1. HfZr3Ti3Tl [P3m1]: GGA-PBEsol formation energy 0.0 eV/atom